| formula | system | theory | remark | result |
|---|---|---|---|---|
| C out-diffusion at the Al/Rh-terminated RhAl(110) surface | 1.3 at./nm² of C, subsurface-to-surface migration between the most stable sites, starting depth up to 2.15 Å | BEEF-vdW + harmonic transition-state theory on rescaled rev-vdW-DF2 geometries and vibrations | not checked against measurements; a lower route may have been missed | rate constant at 200 °C expressed as log₁₀(k/s⁻¹) 10.6; rate constant at 300 °C expressed as log₁₀(k/s⁻¹) 11.0; rate constant at 400 °C expressed as log₁₀(k/s⁻¹) 11.3 |
| gas-phase dissociation SnMe3(OSiH3) → SnMe2(OSiH3) + CH3 | - | r2SCAN-D4//ωB97X-D3(BJ) | not checked against measurements | bond cleavage energy at 0 K 2.65 eV |
| interstitial H in amorphous In-Zn oxide (In:Zn = 5:1) | - | HISS | a learned potential made the glass; not checked against measurements | inter-sample SD of the (+1/-1) defect transition level from each charge state's minimum-energy site (non-hydride configurations excluded at q = -1) 0.06 eV |
| TiBr4 on Si-terminated TiSi(210) (b < c < a setting) | - | rev-vdW-DF2 | this method missed its lab check on binding energies | adsorption free energy in the harmonic approximation at 200 °C and 10 Pa -1.16 eV; adsorption free energy in the harmonic approximation at 300 °C and 10 Pa -0.88 eV; adsorption free energy in the harmonic approximation at 400 °C and 10 Pa -0.62 eV |
| gas-phase reaction ZrCp2Me2 + H2O → ZrCp2Me(OH) + CH4 | - | transition-state theory on ωB97M(2)//PBE0-D3(BJ) | not checked against measurements; the barrier from the reactants' complex may be much higher | log10 of the pseudo-first-order rate constant in s⁻¹ at 100 Pa of co-reactant and 200 °C -1.4; log10 of the pseudo-first-order rate constant in s⁻¹ at 100 Pa of co-reactant and 300 °C -0.9; log10 of the pseudo-first-order rate constant in s⁻¹ at 100 Pa of co-reactant and 400 °C -0.5 |
| w-GaN:Y with Y at 33.3% of cation sites | (0001) thin film, in-plane biaxial strain 0%, one Ga32Y16N48 quasirandom supercell, homogeneous ferroelectric switching along the path through the planar h-BN-like configuration | HSE06 on r2SCAN+rVV10 geometries | not checked against measurements | energy barrier to polarisation reversal, ΔE_b 326.0 meV per formula unit |
| amorphous In-Ga-O with In:Ga = 1:1 | In atom (neighbours O at 2.13, 2.14, 2.14, 2.15, 2.21 and 2.42 Å; nearest metal Ga at 2.93 Å; 4.98 Å from the defect) at an O vacancy (charge +1; the missing O was bonded to 1 In and 2 Ga; nearest metals Ga at 1.7 Å, In at 1.9 Å, Ga at 2.5 Å, Ga at 3.3 Å and In at 3.4 Å) | HSE06 on r2SCAN geometries | a learned potential made the glass; this form is never the stable one in HSE06 | spin-up minus spin-down s-electron count in the atomic PAW sphere 0.002 electrons; α minus β p-electron population in the atom's PAW sphere 0.001 electrons; l = 2 spin population in the atom's PAW augmentation sphere 0.001 electrons |
| bare (100)-oriented silicon surface with asymmetric dimers in a primitive (2×2) pattern | surface Si atom (bonded to 3 Si, and to N of the adsorbate; 0.3 Å below the adsorbate-free surface's top heavy atom; one of 2 alike) beside intact adsorbed Ta(NMe2)5, θ = 0.85 nm⁻² | PBEsol ΔSCF on r2SCAN+rVV10 geometries | its lab check passed, but had no case like this; partly dissociated, with a bond stretched by over 18%; at best metastable, as a reacted form is lower | binding energy E_b of the silicon 2p3/2 level with respect to the vacuum level of the surface without adsorbates (calibrated to one measured line) 104.96 eV; Si 2p3/2 binding energy shift relative to the substrate peak 0.62 eV |